DFT results

[PBEsol] AgLi2F6 (space group #65): mass density = 3.897 g/cm3, mean NN distance = 1.948 angstrom, unit-cell parameter a = 6.373 angstrom, b-axis length = 6.606 angstrom, lattice parameter c = 9.544 angstrom
[PBEsol] cubic Y2O3 (space group Ia-3), -1.2% biaxial strain in the (001) plane: strain energy per atom = 3.096 meV atom⁻¹, mean in-plane normal stress in the tension-positive convention = -2.703 GPa